{"formula": "F-43m InAs host with silicon incorporated at 3.7% of the arsenic lattice positions (6.6×10²⁰ cm⁻³)", "case": "periodically arranged neutral impurities, cell dimensions from r2SCAN+rVV10 for the undoped crystal, no spin-orbit interaction", "xc": "r2SCAN", "remark": "the same calculation in HSE06 missed its lab check", "optical band gap widening [eV]": 0.418, "hole optical mass [m0]": 0.478, "unscreened plasma energy ħω_p [eV]": 1.38}
{"formula": "the product complex of the gas-phase ligand exchange TaCl5 + AlH3 → TaHCl4 + AlH2Cl", "case": "singlet", "xc": "ωB97X-D3(BJ)", "relative entropy at 298 K and 1 bar (vs. separated reactants) [J/(mol K)]": -133.4, "d(Ta–Al) of the additional bond between the reactants [Å]": 2.96, "order of the additional tantalum-aluminum bond between the two reacting species from Mayer analysis": 0.26, "d(Ta–H) of the additional bond between the reactants [Å]": 1.88, "order of the additional tantalum-hydrogen bond between the two reacting species from Mayer analysis": 0.51, "d(Cl–Al) of the additional bond between the reactants [Å]": 2.25}
{"formula": "H/Si0.5Ge0.5(100)-(2×1) at a coverage of one H on each dimer atom", "case": "etch step (*Ge)(*GeH)(*Si)SiF + HF(g) + H2O(g) → (*GeH)(*Si)SiF2 + *GeH + H2O(g) (HF breaking the Si-Ge back bond, with H2O as the proton's relay), Si site, nearest neighbors before the step: F 1.61 Å, Si 2.36 Å, Ge 2.39 Å, Ge 2.46 Å, bond broken: 2.39 Å, cell area: 1.22 nm²", "xc": "HSE06-D3(BJ)//r²SCAN+rVV10", "remark": "its k-points omit Γ, so the gap may be too wide; one random arrangement of the alloy; the saddle covers only a later part of the step", "theoretical HOMO–LUMO gap of the thin slab at the transition state, including surface states [eV]": 1.93}
{"formula": "CFICF⁻ formation by electron attachment to gas-phase C2F3I with loss of a neutral fluorine atom", "case": "parent molecule: trifluoroiodoethylene", "xc": "B2GP-PLYP-D3(BJ)//ωB97X-D3(BJ)", "remark": "not checked against measurements", "reaction threshold energy from thermochemistry at 0 K [eV]": 2.69}
{"formula": "N at the Ir/TiN coincidence interface (Ir(111) ∥ TiN(111), N-terminated)", "case": "one solute atom per 1.02 nm², with TiN strained 0.8% and 0.8% to fit a 16:13 surface-cell match at 13.9° rotation", "xc": "RPBE", "remark": "the same calculation in r2SCAN missed its lab check; an idealized interface, with no sites tried inside the TiN", "Δ(2γ_int) per solute atom in the Rice-Wang model, solute on the TiN fracture surface (negative = embrittling) [eV]": -1.17}
{"formula": "vacuum-separated ZrO2 (111) slab containing 5 cation planes and constructed from the non-centrosymmetric orthorhombic structure (space group Pca2_1)", "case": "P ∥ c, Cl⁻(ads) on the P+ face and H⁺(ads) on the P− face, 1 of each per 46 Å² cell", "xc": "r²SCAN+rVV10", "remark": "not checked against measurements", "interlayer relaxation between cation layers 1 and 2 relative to the bulk (numbered from the positive polar surface) [%]": 0.1, "interlayer relaxation between cation layers 2 and 3 relative to the bulk (numbered from the positive polar surface) [%]": -0.2, "interlayer relaxation between cation layers 3 and 4 relative to the bulk (numbered from the positive polar surface) [%]": 0.1, "interlayer relaxation between cation layers 4 and 5 relative to the bulk (numbered from the positive polar surface) [%]": -0.4}
{"formula": "Al-site Cu at the commensurate Al3Sc(111)/TiN(111) heterointerface, Ti-terminated on the TiN side", "case": "one solute atom per 0.87 nm², with TiN strained -3.4% and -3.4% to fit a 1:4 surface-cell match at 0° rotation", "xc": "r2SCAN", "remark": "not checked against measurements; an idealized interface, with no sites tried inside the TiN; the conductor would break within itself first", "free-surface segregation energy from a substitutional site in bulk Al3Sc (negative if bound), solute on the Al3Sc fracture surface [eV]": 0.47}
{"formula": "interstitial N at the (114)[1-10] symmetric tilt grain boundary in C11b MoSi2", "case": "one solute atom per 0.81 nm²", "xc": "r2SCAN", "remark": "not checked against measurements", "segregation energy at the most stable site, relative to an interstitial site in bulk MoSi2 (negative = favourable) [eV]": -2.61}
{"formula": "gas-phase ion-pair formation e⁻ + styrene → C8H7⁺ (SMILES [CH]=Cc1ccccc1) (rearranged) + H⁻ + e⁻", "xc": "ωB97M-V//ωB97X-D3(BJ)", "remark": "not checked against measurements", "reaction threshold energy from thermochemistry at 0 K [eV]": 10.22}
{"formula": "bare Mo(110)", "case": "reaction MoO2Cl2 → MoO2Cl* + Cl* at a full inhibitor layer of (diethylamino)trimethylsilane (bound by SiMe3(NEt2) → C4H10N* + SiC3H9*; 1.3 per nm²), less one molecule per cell,, 1.54 nm² cell, gas at 10 Pa", "xc": "transition-state theory on rev-vdW-DF2//r²SCAN+rVV10", "remark": "not checked against measurements; an upper limit; with estimated vibrations", "log10 of the fraction of impinging molecules that react at 400 °C": 0.0}
{"formula": "BaAu", "sg": "Pnma", "case": "r2SCAN-relaxed structure, b < c < a", "xc": "PBEsol", "ballistic conductance per unit area across the (111) plane [×10¹⁵ S/m²]": 0.305}
{"formula": "indium gallium zinc oxide", "sg": "P2/m", "case": "missing gallium atom, cation-ordered structure, total magnetic moment 1 μB for q = -2 and 0 μB for q = -3", "xc": "HSE06", "remark": "one charge is never the lowest (negative U); the same atoms are lower as another defect; such values missed their lab check", "Franck–Condon relaxation energy in charge state -2 after a vertical transition from charge state -3 [eV]": 0.79, "electron–phonon coupling strength (Huang–Rhys factor) in charge state -2, from the geometry of charge state -3": 27, "ħΩ (charge -2, -2/-3 configuration coordinate) [meV]": 23, "Franck–Condon relaxation energy in charge state -3 after a vertical transition from charge state -2 [eV]": 1.27, "electron–phonon coupling strength (Huang–Rhys factor) in charge state -3, from the geometry of charge state -2": 36, "ħΩ (charge -3, -2/-3 configuration coordinate) [meV]": 32}
{"formula": "SiH3SiHSiH3 on Si-terminated CoSi2(111) with 6.3 preadsorbed CH2CHCH2 per nm²", "case": "slab area 1.12 × 10⁻¹⁴ cm² per cell", "xc": "RPBE//rev-vdW-DF2", "remark": "the same calculation in rev-vdW-DF2 missed its lab check on clean surfaces; the surface itself rearranges; an adsorbed state may be short-lived; a bond is so stretched that an adsorbate may be little more than its pieces; the search may have missed a lower arrangement of the layer; it binds differently on the clean surface", "ΔE_ads relative to the clean surface (positive = weaker adsorption) [eV]": 2.35}
{"formula": "the gas-phase dissociative ionization e⁻ + IrF(CO) → IrF⁺ + CO + 2 e⁻", "xc": "PBE0-D3(BJ)//ωB97X-D3(BJ)", "remark": "not checked against measurements", "reaction threshold energy from thermochemistry at 0 K [eV]": 12.40}
{"formula": "the aqueous cleavage of the Sn-O bond of Sn(OH)3-OSn(OH)3 (a cluster model of SnO2) by F⁻", "case": "1 further explicit water, etchant at 1 mol/L, a path on which the metal first binds the new group", "xc": "r²SCAN-D4/SMD//B3LYP-D4", "remark": "this method missed its lab check; the change with temperature is unreliable; the metal has fewer neighbors than in many solids, so may react far more easily than its film; the metal may hold too few waters; with so few waters the separated reactants lie too high, so the etchant seems too reactive; ωB97M-V's barriers on metals are below measured ones; forms with a further bridge, which can be much lower, were left out", "log10 of the Eyring rate constant per bond (s⁻¹) at 80 °C and 1 M etchant": 3.1}
{"formula": "isolated neutral F–Mo diatomic system", "case": "lowest-energy electronic solution found, vs. two non-interacting atoms", "xc": "scalar-relativistic MP2", "remark": "not checked against measurements", "interaction energy at a separation of 0.7 Å [eV]": 233.7, "interaction energy at a separation of 0.8 Å [eV]": 131.6, "interaction energy at a separation of 0.9 Å [eV]": 76.41, "interaction energy at a separation of 1 Å [eV]": 45.20, "interaction energy at a separation of 1.1 Å [eV]": 26.38, "interaction energy at a separation of 1.2 Å [eV]": 14.37}